{"compound": "BaAgInGa2", "space_group": "Imm2, #44", "method": "DFT-r2SCAN", "nearest-neighbour bond length d(Ag–Ga) [angstrom]": 2.67, "nearest-neighbour bond length d(Ag–In) [angstrom]": 2.79, "nearest-neighbour bond length d(Ba–Ga) [angstrom]": 3.49}
{"compound": "K2Ce(NO3)6", "space_group": "P21/c", "method": "DFT-r2SCAN", "nearest-neighbour bond length d(N–O) [angstrom]": 1.21, "nearest-neighbour bond length d(Ce–O) [angstrom]": 2.51, "nearest-neighbour bond length d(K–O) [angstrom]": 2.80}
{"compound": "Y2UO6", "space_group": "Immm", "method": "DFT-r2SCAN", "nearest-neighbour bond length d(U–O) [angstrom]": 2.15, "nearest-neighbour bond length d(Y–O) [angstrom]": 2.33}
{"compound": "Zr2Te", "space_group": "C2/m, #12", "method": "DFT-r2SCAN", "minimum Zr–Zr interatomic distance [angstrom]": 2.90, "nearest-neighbour bond length d(Zr–Te) [angstrom]": 2.96}
{"compound": "La4GeAsS2", "space_group": "P2/m, #10", "method": "r2SCAN+rVV10", "nearest-neighbour bond length d(La–Ge) [angstrom]": 3.02, "nearest-neighbour bond length d(La–S) [angstrom]": 3.02, "nearest-neighbour bond length d(La–As) [angstrom]": 3.03}
{"compound": "NbMn4Ir", "space_group": "F-43m, #216", "method": "DFT-r2SCAN", "minimum Mn–Mn interatomic distance [angstrom]": 2.41, "nearest-neighbour bond length d(Mn–Ir) [angstrom]": 2.86, "nearest-neighbour bond length d(Nb–Mn) [angstrom]": 2.87}
{"compound": "LaRh2Pt", "space_group": "R-3m, #166", "method": "DFT-r2SCAN", "nearest-neighbour bond length d(Rh–Pt) [angstrom]": 2.66, "nearest-neighbour bond length d(La–Rh) [angstrom]": 3.06, "nearest-neighbour bond length d(La–Pt) [angstrom]": 3.10}
{"compound": "Ca3PdIn3Sn2", "space_group": "P-62m", "method": "DFT-r2SCAN", "nearest-neighbour bond length d(Pd–In) [angstrom]": 2.89, "nearest-neighbour bond length d(In–Sn) [angstrom]": 2.98, "nearest-neighbour bond length d(Ca–Pd) [angstrom]": 3.09}
{"compound": "TlCrBrCl2", "space_group": "P4/mmm, #123", "method": "r2SCAN+U+rVV10", "nearest-neighbour bond length d(Cr–Cl) [angstrom]": 2.44, "nearest-neighbour bond length d(Cr–Br) [angstrom]": 2.64, "nearest-neighbour bond length d(Tl–Br) [angstrom]": 3.46}
{"compound": "K3RuO5", "space_group": "P3121, #152", "method": "DFT-r2SCAN", "nearest-neighbour bond length d(Ru–O) [angstrom]": 1.76, "nearest-neighbour bond length d(K–O) [angstrom]": 2.61}
{"compound": "Sr3Cu2Sn4", "space_group": "C2/m, #12", "method": "DFT-r2SCAN", "nearest-neighbour bond length d(Cu–Sn) [angstrom]": 2.53, "nearest-neighbour bond length d(Sr–Cu) [angstrom]": 3.44, "nearest-neighbour bond length d(Sr–Sn) [angstrom]": 3.49}
{"compound": "SrPtIn", "space_group": "P21/m", "method": "DFT-r2SCAN", "nearest-neighbour bond length d(Pt–In) [angstrom]": 2.78, "nearest-neighbour bond length d(Sr–Pt) [angstrom]": 2.96}